First-principles data

- H⁻ production by DEA to gas-phase TiHF with TiF as the neutral fragment: PBE0-D3(BJ)//ωB97X-D3(BJ) (remark: not checked against measurements) thermochemical threshold energy at 0 K 2.08 eV
- MoO2(NH3)Cl2* → MoO2(NH2)Cl2* + H* on the Mo/N-terminated β-Mo2N(001) surface: harmonic transition-state theory on r²SCAN+rVV10//rev-vdW-DF2 (remark: the same calculation in rev-vdW-DF2 missed its lab check on barriers; only an estimate, as no saddle converged) log10 of the forward rate constant in s⁻¹ (200 °C) -8.6, log10 of the forward rate constant in s⁻¹ (300 °C) -4.8, log10 of the forward rate constant in s⁻¹ (400 °C) -2.2, log10 of the backward rate constant in s⁻¹ (300 °C, per site at unit coverages) -3.0
- cubic Si (space group Fd-3m), 1/6[11-2](111) slip, glide-set plane: r2SCAN meta-GGA (remark: not checked against measurements) unstable stacking fault energy (relaxed only along the normal) 1912 mJ/m², fraction of the slip at the energy's maximum (relaxed only along the normal) 0.5, greatest restoring stress (relaxed only along the normal) 28.63 GPa, fault energy after the whole slip (relaxed only along the normal) 54.6 mJ/m²
- aqueous conversion of [Ni(C3H5NO2S)(H2O)3] (octahedral, triplet, ligand bound by 1 amine N, 1 carboxyl O and 1 thiol S) to [Ni(C3H5NO2S)(H2O)4] (octahedral, triplet, ligand bound by 1 amine N and 1 thiol S), balanced by liquid water; ligand, in any protonation state: L-cysteinate: LC-ωPBE-D3(BJ)/SMD//B3LYP-D4 with no outer waters (remark: not checked against measurements) standard Gibbs energy change at 25 °C 18.3 kJ/mol
- zinc-blende AlP (space group F-43m), interstitial O, charge -2: r2SCAN meta-GGA on-site force constant of O (in any direction) 11.6 eV/Å²
- HfCo6Ge6 (space group P6/mmm), r2SCAN structure: HSE06 + Boltzmann transport with a constant mean free path (remark: the same calculation in r2SCAN missed its lab check; so anisotropic that a polycrystal's value can lie far from the mean) ordinary weak-field Hall coefficient at 295 K (negative if electron-like) (field along a) 0.307 ×10⁻¹⁰ m³/C, ordinary weak-field Hall coefficient at 295 K (negative if electron-like) (field along c) 4.78 ×10⁻¹⁰ m³/C, ordinary weak-field Hall coefficient at 295 K (negative if electron-like) (averaged over directions) 1.80 ×10⁻¹⁰ m³/C
- dissociation of adsorbed CH2CHCCH2 into adsorbed CH2CHCCH and H on Mo(110): RPBE//rev-vdW-DF2 activation barrier from the adsorbed reactant 0.31 eV
- gas-phase dissociative ionization e⁻ + VMe4 → VMe3 + CH3⁺ + 2 e⁻: PBE0-D3(BJ)//ωB97X-D3(BJ) (remark: not checked against measurements) thermochemical threshold energy at 0 K 12.17 eV
- the gas-phase reaction Si(CH3)3(OCH3) + Si(OCH3)(OSiH3)3 → Si(CH3)3(OSi(OSiH3)3) + CH3OCH3, second reactant: a molecular model of a methoxy group; surface modeled: silica: ωB97X-D3(BJ) Si-O distance (new bond in the first product) 1.66 Å, Si-O Mayer bond order (new bond in the first product) 1.03, Hirshfeld charge on the Si at the reaction site in the first product 0.46 e, C-O distance (new bond in the second product) 1.41 Å, C-O Mayer bond order (new bond in the second product) 0.94, Hirshfeld charge on the C at the reaction site in the second product -0.04 e
- orthorhombic ScPdZn intermetallic (space group Cmcm), r2SCAN-optimized geometry with lattice parameters a < c < b: r2SCAN meta-GGA mean Fermi velocity 5.97 ×10⁵ m/s
- β-Si3N4, interstitial Ta, charge +3, spin 1, about S6 symmetry, nucleus: Si with 4 N at 1.73 to 1.75 Å, 5.77 Å from the atom with the most spin, mean of 6 alike: r²SCAN on HSE06 geometries net spin on the atom (in its Voronoi cell) 0.000 electrons
- bare Cu(111), tricarbonyl(trimethylenemethane)ruthenium adsorbed on a full inhibitor layer of butylamine (bound by BuNH2 → C4H10N* + ½ H2; 6.1 per nm²), less one molecule per cell,, 1.48 nm² cell: r²SCAN+rVV10 (remark: not checked against measurements) molecular adsorption energy (negative if bound) -0.53 eV
- C (space group Fd-3m), Ag on C's site, in its lowest form at each charge: DD-r²SCAN (remark: the spin is unsure) lowest principal value of the elastic dipole (positive if it expands the crystal) (charge +1, Fermi level at the valence band top) 29.7 eV, middle principal value of the elastic dipole (positive if it expands the crystal) (charge +1, Fermi level at the valence band top) 44.1 eV, highest principal value of the elastic dipole (positive if it expands the crystal) (charge +1, Fermi level at the valence band top) 44.1 eV
- amorphous In-Ga-Zn-O (In:Ga:Zn = 3:2:1), O atom (bonded to 2 In and 1 Ga; to 3 In and 1 Ga without the defect; 3.12 Å from the defect) at an O vacancy (charge 0; the missing O was bonded to 3 In and 1 Ga; nearest metals In at 1.4 Å, Ga at 2.1 Å, In at 2.3 Å, In at 2.6 Å and Zn at 3.3 Å): r2SCAN meta-GGA (remark: such values missed their lab check; a learned potential made the glass; it may ionize in a larger cell) quadrupole coupling C_Q of ¹⁷O 3.22 MHz, field-gradient asymmetry η 0.78
- Si0.5Ge0.5(100)-(2×1) with its dimer atoms each bearing one F, etch step F(g) → F (on the site's own Ge), with the surface's Ge-F parted (the first reaction of F• near the Ge-Si back bond of (*Si)GeF3; once the site has reacted with 2 F2), 1.22 nm² cell, Ge site starting with 1.70, 1.74 and 1.75 Å bonds to F and one 2.38 Å bond to Si: RPBE//r²SCAN+rVV10 (remark: not checked against measurements; its electronic state is in doubt; one random arrangement of the alloy) reaction energy (from the separated reactants to the product) -3.35 eV
- amorphous Ga2O3, O atom (bonded to 3 Ga; 3.22 Å from the defect) at interstitial H (charge -1; as a hydroxyl; nearest metals Ga at 2.5 Å, Ga at 2.6 Å, Ga at 2.6 Å, Ga at 2.7 Å and Ga at 3.0 Å): LAK on r²SCAN geometries (remark: such values missed their lab check; a learned potential made the glass; metals trap two of the electrons, and in HSE06 such forms are almost never as stable as charge +1) quadrupole coupling C_Q of ¹⁷O 5.31 MHz